r2SCAN meta-GGA gives the (11-1) surface plane of monoclinic F6Ga2Mg [C2/c, #15] (terminated by F (out of MgF) over Mg (out of MgF) and 3 F, from the bulk band edges) an electron affinity of 3.56 eV.
r2SCAN meta-GGA predicts that carbon at a substitutional site adjacent to nitrogen at a substitutional site (C_Si–N_Si) in silicon has an acceptor level (0/-) above Ev of 0.36 eV.